First-principles data

Task: estimate the DFT (r2SCAN) result for La2PdIn8 [P4/mmm].
Answer: elastic stiffness constant C11 108 GPa, elastic stiffness constant C12 35.5 GPa, elastic stiffness constant C13 40.0 GPa, elastic stiffness constant C33 107 GPa, elastic stiffness constant C44 29.5 GPa and elastic stiffness constant C66 32.5 GPa

Task: estimate the r2SCAN+U result for NiH2F6 [C2/c].
Answer: volume per atom 10.5 Å3/atom

Task: estimate the r2SCAN+rVV10 shifted to the HSE06 gap result for La3BiTe3 [R-3].
Answer: refractive index in the long-wavelength limit 3.36, optical dielectric constant 11.3, n at 589 nm 3.28, long-wavelength birefringence 0.163, birefringence value (Δn) at λ = 589 nm 0.008 and direct optical absorption onset E_onset at 1 μm⁻¹ 0.96 eV

Q: What does DFT (r2SCAN) give for Ni2PdTe2 [C2/c]?
A: The Pd quadrupolar coupling magnitude is 99.9 MHz, the highest-frequency Pd NQR line is 27.7 MHz, the electric field gradient (EFG) V_zz at tellurium nuclei is -11.8 ×10²¹ V/m² and the η_Q(Te) is 0.71.

Q: What does r2SCAN+rVV10 shifted to the HSE06 gap give for C8H16Br4S4Sn [Cmcm]?
A: The computed absorption onset energy minus bandgap is 0.18 eV, the direct optical absorption onset E_onset at 10 μm⁻¹ is 2.73 eV, the coefficient of direct absorption for 589 nm light is 0.00 per μm and the ideal PCE at 0.5 μm absorber thickness (direct transitions only) is 10.0 %.

Task: estimate the DFT (r2SCAN) result for LiCuUS4 [Imm2].
Answer: shortest Cu–S bond length 2.33 angstrom, shortest Li–S bond length 2.47 angstrom and shortest U–S bond length 2.62 angstrom

Q: What does DFT (r2SCAN) give for Sc4RuRh2 [R-3m]?
A: The average Bader volume of Sc is 11.6 Å3, the average Bader volume of Ru is 22.7 Å3 and the average Bader volume of Rh is 30.3 Å3.

Q: What does DFT (r2SCAN) give for RbSnP [P63mc]?
A: The r2SCAN gap without SOC is 1.08 eV.

Task: estimate the DFT (r2SCAN) result for Mn2Fe [Cm].
Answer: volume per atom 13.0 Å3/atom

Q: What does DFT (r2SCAN) give for BaZn2 [C2/m]?
A: The average Bader volume of Ba is 32.3 Å3 and the average Bader volume of Zn is 26.3 Å3.

Task: estimate the DFT (r2SCAN) result for Y4RhAg3 [P4/mmm].
Answer: ε_1 at 633 nm -3.3 and Im(ε) at 633 nm 6.8

Q: What does DFT (r2SCAN) give for Ca3Rh6P5 [Pmmn]?
A: The computed bandgap energy is 0.00 eV.